Computed values

Q: What does r2SCAN+U+rVV10 give for CuCoO(AsO4) (Pnnm)?
A: The formation energy from the elements is -1.15 eV atom⁻¹.